DFT results

We ran DFT-r2SCAN on Eu2O2S [P-3m1] and found that its real part of the dielectric function at 633 nm is 3.4 and its imaginary permittivity ε″ at 633 nm is 1.9.

When the Ca-Au-Sn compound Ca₃Au₄Sn [#166] is calculated with DFT-r2SCAN, the real part of the dielectric function at 633 nm is -11 and the imaginary permittivity ε″ at 633 nm is 22.

We ran DFT-r2SCAN on the W-Pd-Cu compound WPd₆Cu [#123] and found that its real part of the dielectric function at 633 nm is -7.7 and its imaginary permittivity ε″ at 633 nm is 50.

When the Sc-Pd-Zn compound Sc₃Pd₂Zn₄ [#12] is calculated with DFT-r2SCAN, the real part of the dielectric function at 633 nm is -0.04 and the imaginary permittivity ε″ at 633 nm is 15.

When Fe₂CrGe (iron chromium germanide) [#216] is calculated with DFT-r2SCAN, the real part of the dielectric function at 633 nm is 1.2 and the imaginary permittivity ε″ at 633 nm is 23.

We ran r²SCAN+rVV10 on the Sr-Rh-Au-Bi compound Sr₂Rh₃AuBi₄ [#115] and found that its real part of the dielectric function at 633 nm is -3.7 and its imaginary permittivity ε″ at 633 nm is 12.

When the Zr-Au-Ga compound Zr₃Au₂Ga₄ [#12] is calculated with DFT-r2SCAN, the real part of the dielectric function at 633 nm is 3.9 and the imaginary permittivity ε″ at 633 nm is 20.

We ran DFT-r2SCAN on the Ba-Rh compound BaRh₂ [#227] and found that its real part of the dielectric function at 633 nm is -3.6 and its imaginary permittivity ε″ at 633 nm is 23.